[HSE06] ferroelectric orthorhombic HfO2, vacancy-La pair (V_O–La_Hf), charge 0, spin 1/2, on the O site with 3 Hf at a mean 2.10 Å, about C1 symmetry, nucleus: La with 7 O at 2.30 to 2.82 Å, part of the defect, 3.68 Å from the atom with the most spin (remark: the electron may be partly the host's own): spin density integrated over the atom's Voronoi cell = 0.205 electrons, PAW-sphere s spin population of the atom = 0.008 electrons, PAW-sphere p spin population of the atom = 0.019 electrons, N_d↑ − N_d↓ in the atom's PAW sphere = 0.044 electrons, f-projected spin magnetization within the atom's PAW sphere = 0.009 electrons